Simulation summary

| crystal | space group | case | method | remark | result | experimental value |
|---|---|---|---|---|---|---|
| orthorhombic BaCaSnSb₂ | Cmc2₁ | at 300 K | r2SCAN+rVV10 | - | lattice thermal conductivity κL 0.75 W/m-K; isotopically pure κph 0.75 W/m-K; lattice thermal conductivity κL for 100 nm grains 0.59 W/m-K; lattice thermal diffusivity 0.65 mm²/s; constant-volume heat capacity 1.16 MJ/(m³ K); heat-capacity-weighted relative anharmonic linewidth (% of phonon frequency) 4.3 | - |
| orthorhombic RbSr₄(BO₃)₃ | Ama2 | hole-type charge carriers | r2SCAN + spin-orbit coupling | The holes are so heavy that they may hop rather than move in bands, which the calculation assumes | S at carrier concentration 1e+18 cm⁻³ and T = 300 K 709 μV K⁻¹; S at carrier concentration 1e+19 cm⁻³ and T = 300 K 511 μV K⁻¹; S at carrier concentration 1e+20 cm⁻³ and T = 300 K 313 μV K⁻¹; S at carrier concentration 1e+21 cm⁻³ and T = 300 K 119 μV K⁻¹ | - |
| tetragonal CdZnSi₂As₄ | I4̄ | hole-type charge carriers | r2SCAN + spin-orbit coupling | - | S at carrier concentration 1e+18 cm⁻³ and T = 600 K 587 μV K⁻¹; S at carrier concentration 1e+19 cm⁻³ and T = 600 K 392 μV K⁻¹; S at carrier concentration 1e+20 cm⁻³ and T = 600 K 218 μV K⁻¹; S at carrier concentration 1e+21 cm⁻³ and T = 600 K 97 μV K⁻¹ | - |
| tetragonal Sr₂CuWO₆ | I4/m | at 300 K | r²SCAN | - | a-axis lattice thermal conductivity 2.7 W/m-K; κph ∥ b 2.7 W/m-K; LTC along the c-axis 2.3 W/m-K | - |
| RaF2 | Fm-3m | at 300 K | r²SCAN | - | lattice thermal conductivity κL 8.6 W/m-K; isotopically pure κph 8.6 W/m-K; lattice thermal conductivity κL for 100 nm grains 4.9 W/m-K; lattice thermal diffusivity 4.8 mm²/s; constant-volume heat capacity 1.79 MJ/(m³ K); heat-capacity-weighted relative anharmonic linewidth (% of phonon frequency) 2.4 | - |
| In2ZrBr6 | P4/mnc | holes | HSE06 + spin-orbit coupling | - | S at carrier concentration 1e+18 cm⁻³ and T = 600 K 670 μV K⁻¹; S at carrier concentration 1e+19 cm⁻³ and T = 600 K 472 μV K⁻¹; S at carrier concentration 1e+20 cm⁻³ and T = 600 K 276 μV K⁻¹; S at carrier concentration 1e+21 cm⁻³ and T = 600 K 97 μV K⁻¹ | - |
| orthorhombic LaPO₄ | Cmcm | at 300 K | r²SCAN | - | median mean free path of heat-carrying phonons 26 nm; median speed of heat-carrying phonons 3.2 km s⁻¹; τ_median of heat-conducting phonons 7.1 ps | - |
| triclinic MnAl₂SeS₃ | P1 | - | r²SCAN | - | average on-site force constant of Mn 107 N/m; average on-site force constant of Al 198 N/m; average on-site force constant of Se 140 N/m; average on-site force constant of S 151 N/m | - |
| orthorhombic Ga₂TiO₅ | Cmcm | hole-type charge carriers | HSE06 + spin-orbit coupling | - | S at carrier concentration 1e+18 cm⁻³ and T = 900 K 795 μV K⁻¹; S at carrier concentration 1e+19 cm⁻³ and T = 900 K 597 μV K⁻¹; S at carrier concentration 1e+20 cm⁻³ and T = 900 K 399 μV K⁻¹; S at carrier concentration 1e+21 cm⁻³ and T = 900 K 209 μV K⁻¹ | - |
| monoclinic PtAsS₄ | C2/m | at 600 K | r2SCAN+rVV10 | metallic, and in good metals electrons carry most of the heat; the lattice part leaves out scattering by electrons, so may be too high | intragrain lattice thermal conductivity along a for a grain size of 100 nm 0.52 W/m-K; lattice thermal conductivity κL of an individual 100 nm crystallite along the b axis 3.7 W/m-K; lattice thermal conductivity along the c axis within a single 100 nm grain 4.4 W/m-K | - |
| Ho2MgSe4 | Fd-3m | - | HSE06 | - | ion-clamped dielectric constant 5.52; refractive index (RI) 2.35; Δn 0.000; optical reflectivity at photon energies below Eg 0.162; electronic polarizability αe 27.5 Å³ per formula unit | - |
| monoclinic AgMn(SeO₄)₂ | C2/m | - | r²SCAN | has imaginary modes; without LO-TO splitting | highest optical phonon frequency at Γ 933 cm^-1 | - |
| SrCaZnF6 | P-31c | - | r²SCAN | - | maximum phonon frequency 471 cm^-1; ωLO,max at Γ 471 cm^-1 | - |
| CuCo2F9 | C2 | - | r2SCAN+U | without LO-TO splitting | highest optical phonon frequency at Γ 649 cm^-1 | - |
| orthorhombic VOBr | Pmmn | - | r2SCAN+U+rVV10 | without LO-TO splitting | highest optical phonon frequency at Γ 595 cm^-1 | - |
| trigonal MgZnTe₂ | P3m1 | hole-type charge carriers | r2SCAN + spin-orbit coupling | - | S at carrier concentration 1e+18 cm⁻³ and T = 900 K 646 μV K⁻¹; S at carrier concentration 1e+19 cm⁻³ and T = 900 K 449 μV K⁻¹; S at carrier concentration 1e+20 cm⁻³ and T = 900 K 259 μV K⁻¹; S at carrier concentration 1e+21 cm⁻³ and T = 900 K 99 μV K⁻¹ | - |
| monoclinic NaYO₂ | C2/c | - | r²SCAN | - | strongest IR peak position 291 cm^-1; IIR of the strongest band 696 km/mol; sum of IR intensities 2675 km/mol; maximum polar-mode LO frequency ωLO 601 cm^-1 | - |
| monoclinic Cd₂OS | Cm | - | r2SCAN + spin-orbit coupling | The undoped crystal's own electrons and holes change the coefficient by 10 μV/K or more up to 10¹⁸ per cm³ at 600 K and up to 10¹⁹ at 900 K, and the second set's often at heavier doping and lower temperature too. Those values, of which some even have their sign reversed, hang on the gap, and on giving electrons and holes the same relaxation time. r2SCAN usually makes a gap too narrow. HSE06 gives these bands a gap of 1.19 eV | electrical conductivity per relaxation time σ/τ of the undoped material in its most conductive direction at 300 K 6.2e-05 ×10¹⁸ per Ω m s; electrical conductivity per relaxation time σ/τ of the undoped material in its most conductive direction at 600 K 0.036 ×10¹⁸ per Ω m s; electrical conductivity per relaxation time σ/τ of the undoped material in its most conductive direction at 900 K 0.36 ×10¹⁸ per Ω m s; σ/τ (no doping, second principal direction, T = 300 K) 4.5e-05 ×10¹⁸ per Ω m s; σ/τ (no doping, second principal direction, T = 600 K) 0.028 ×10¹⁸ per Ω m s; σ/τ (no doping, second principal direction, T = 900 K) 0.29 ×10¹⁸ per Ω m s | - |
| orthorhombic CsMnO₄ | Pnma | electron transport | r2SCAN + spin-orbit coupling | The electrons are so heavy that they may hop rather than move in bands, which the calculation assumes | S at carrier concentration 1e+18 cm⁻³ and T = 900 K -858 μV K⁻¹; S at carrier concentration 1e+19 cm⁻³ and T = 900 K -660 μV K⁻¹; S at carrier concentration 1e+20 cm⁻³ and T = 900 K -462 μV K⁻¹; S at carrier concentration 1e+21 cm⁻³ and T = 900 K -262 μV K⁻¹ | - |
| triclinic Pt₂VS₆ | P1̄ | - | r2SCAN+rVV10 | - | average phonon frequency ⟨ω⟩ 242 cm^-1; Debye temperature θD from the average phonon frequency 465 K; largest phonon band gap 29 cm^-1; phonon zero-point energy EZP 45.1 meV/atom; constant-volume specific heat capacity at 298 K 0.312 J/g·K | - |
| hexagonal Sc₂SbTe | P6₃/mmc | - | r2SCAN+rVV10 | without LO-TO splitting | highest optical phonon frequency at Γ 233 cm^-1 | - |
| monoclinic CaV₂O₆ | C2/m | at 300 K | r²SCAN | - | a-axis lattice thermal conductivity 2.1 W/m-K; κph ∥ b 6.7 W/m-K; LTC along the c-axis 3.5 W/m-K | - |
| SnTe | Pm-3m | - | r2SCAN+rVV10 | - | K0 46 GPa | SnTe (cubic, Fm-3m): bulk modulus 44.7 GPa (single crystal, 150 K, from single-crystal elastic constants) |
| Cu3VTe2Se2 | Cmm2 | at 300 K | r²SCAN | - | lattice thermal conductivity κL 6.1 W/m-K; isotopically pure κph 6.2 W/m-K; lattice thermal conductivity κL for 100 nm grains 3.1 W/m-K; lattice thermal diffusivity 3.7 mm²/s; constant-volume heat capacity 1.65 MJ/(m³ K); heat-capacity-weighted relative anharmonic linewidth (% of phonon frequency) 1.1 | - |